With DFT (r2SCAN), we obtain for ZnTeO3 (Pnma) an energy of formation of -1.25 eV/atom. In experiments on ZnTeO3 (amorphous), the formation enthalpy is -689.6 kJ/mol. With DFT (r2SCAN), we obtain for Mg5Si3 (#130) a unscreened plasma energy of free electrons of 3.12 eV, a least unscreened plasma energy over polarisations of 2.14 eV, a lowest plasmon of 14.21 eV, a sunlight absorbed by an opaque piece of 44 %, a daylight through a 10 nm film of 15 % and a width of hyperbolic range of 0.00 eV. With DFT (r2SCAN), we obtain for RaMnN2 (Cmce) a volume of 17.1 Å³/atom. With DFT (r2SCAN), we obtain for SrAu3Ga (#194) a volume of 22.0 Å³/atom. With r2SCAN+rVV10, we obtain for CsAgBi2O4 (#12) an energy above hull of 62 meV/atom, a cohesive energy of 3.72 eV/atom, a density of 7.07 g/cm³ and a formation energy with spin-orbit coupling of -1.060 eV/atom. With DFT (r2SCAN), we obtain for the 119Sn Mössbauer spectrum of CoSnF6 (R-3) an isomer shift against CaSnO3 or SnO2 (Sn) of -0.30 mm/s, a quadrupole splitting (Sn) of 0.06 mm/s, a field gradient Vzz (Sn) of -0.74 ×10²¹ V/m² and a field gradient's asymmetry (Sn) of 0.00. With DFT (r2SCAN), we obtain for Ca2Au3Zn2 (#12) (remark: metallic, and in good metals electrons carry most of the heat) a bulk over shear modulus of 3.44, a longitudinal sound speed of 3.25 km/s, a transverse sound speed of 1.49 km/s, a mean sound speed of 1.68 km/s, a Debye temperature of 182 K and a minimum lattice thermal conductivity of 0.46 W/(m K). Calculations on Ba2TiIrO6 (#225) with DFT (r2SCAN) yield an energy of formation of -2.63 eV/atom. Calculations on Sr2NiMoO6 (P21/c) with r2SCAN+U yield a gap slope with pressure of -14.5 meV/GPa, a calculated gap slope with log volume of 2.21 eV, a calculated least direct gap slope with log volume of 2.21 eV, a log moment slope with log volume of -0.01 and a hydrostatic bulk modulus of 153 GPa. With DFT (r2SCAN), we obtain for Pt2AgSn (#225) a mean Bader charge (Pt) of -0.62 e, a mean Bader charge (Ag) of 0.21 e and a mean Bader charge (Sn) of 1.03 e. With r2SCAN+U+rVV10, we obtain for MnTcBr6 (#162) an energy above hull of 29 meV/atom and a density of 4.50 g/cm³. With DFT (r2SCAN), we obtain for Tl2Ca2O5 (Cmc21) a r2SCAN gap without the coupling of 1.32 eV. With r2SCAN+rVV10, we obtain for C15H13Br2MnN3 (#2) an electrons per atom (filled shells, N 2p) of 3.7, a band centre from the valence band top (filled shells, N 2p) of -6.03 eV, an electrons per atom (filled shells, H 1s) of 0.6, a band centre from the valence band top (filled shells, H 1s) of -6.83 eV, an electrons per atom (filled shells, Mn 3d) of 5.2 and a band centre from the valence band top (filled shells, Mn 3d) of -2.03 eV. Calculations on Ba3SrTc2N6 (#164) with DFT (r2SCAN) yield an energy above hull of 8 meV/atom, a cohesive energy of 4.93 eV/atom and a density of 5.03 g/cm³. Calculations on Zr2Ta3Mo (#166) with DFT (r2SCAN) yield a wavelength (dip in reflectance) of 720 nm and a reflectance (dip in reflectance) of 56 %. With DFT (r2SCAN), we obtain for Sc5CuIn3 (P63/mcm) a colour CIELAB (L*) of 73, a colour CIELAB (a*) of 6, a colour CIELAB (b*) of 12 and a colour CIELAB (C*) of 13. Calculations on Ba2SbO2SI (#11) with r2SCAN+rVV10 shifted to the HSE06 gap yield an onset of direct absorption at 1 per μm of 3.89 eV, a calculated onset above band gap of 0.40 eV, an onset of direct absorption at 10 per μm of 4.35 eV, a direct absorption at 589 nm of 0.00 per μm and an efficiency of an ideal solar cell 0.5 μm thick by direct absorption of 0.2 %. With DFT (r2SCAN), we obtain for Ba2AgGeSi2 (#69) a reflectance (450 nm) of 39 %, a reflectance (550 nm) of 43 %, a reflectance (633 nm) of 41 % and a reflectance (650 nm) of 41 %. Calculations on P4O7Se (#2) with r2SCAN+rVV10 shifted to the HSE06 gap yield a refractive index at long wavelengths of 1.82, an electronic permittivity of 3.30, a refractive index at 589 nm of 1.86, a birefringence at long wavelengths of 0.234, a birefringence at 589 nm of 0.266 and a Abbe number of 28. With DFT (r2SCAN), we obtain for Mg3Hg (#194) a plasma frequency of 4.59 eV, a rms Fermi velocity of 8.10 ×10⁵ m/s, a resistivity times mean free path of 20.3 ×10⁻¹⁶ Ω m², a lowest plasma frequency of 3.92 eV, a highest plasma frequency of 4.89 eV and a resistivity times mean free path along best axis of 17.9 ×10⁻¹⁶ Ω m². Calculations on CaNiIrSi2 (#119) with DFT (r2SCAN) yield a net moment of 0.00 μB/atom. Calculations on V5Sb (Cmmm) with DFT (r2SCAN) yield a plasma frequency of 3.09 eV, a rms Fermi velocity of 2.69 ×10⁵ m/s, a resistivity times mean free path of 14.9 ×10⁻¹⁶ Ω m², a lowest plasma frequency of 2.92 eV, a highest plasma frequency of 3.31 eV and a resistivity times mean free path along best axis of 13.1 ×10⁻¹⁶ Ω m². With DFT (r2SCAN), we obtain for BaAl3Ge3 (#223) a nearest neighbours (Al–Ge) of 2.49 Å and a nearest neighbours (Ba–Al) of 3.94 Å. Calculations on NaSr3TaO6 (#167) with hybrid DFT (HSE06) yield a calculated least direct gap of 5.47 eV, a calculated band gap with spin-orbit coupling of 5.46 eV and a calculated least direct gap with spin-orbit coupling of 5.46 eV.